Crystal & Space group & Case & Theory & Fermi surface complexity factor at 300 K for an electron concentration of 10²⁰ cm⁻³ & Peak σS² along the most favorable axis relative to σS² along the least favorable axis at equal n-type doping (300 K) & Complexity factor (p-type, 10²⁰ carriers/cm³, 300 K) & Ratio of the maximum p-type power factor along the best axis to the worst-axis power factor at the same carrier concentration and 300 K \\
\hline
Ag3BiSe3 & R3c & temperature: 300, doping: 20 & r2SCAN meta-GGA & 2.7 & 1.4 & 0.9 & 2.1 \\
KZnAs & P63/mmc & temperature: 300, doping: 20 & r2SCAN meta-GGA & 1.0 & 4.6 & 1.9 & 36.1 \\
Ba$_2$ZnSb$_2$ & Ibam & temperature: 300, doping: 20 & r2SCAN meta-GGA & 1.8 & 2.2 & 1.9 & 2.6 \\